DFT results

| crystal | method | remark | highest phonon wavenumber at q = 0 (without LO–TO splitting) [1/cm] |
|---|---|---|---|
| pyroxene NiCaGe2O6 | r²SCAN+U | without LO-TO splitting | 842 |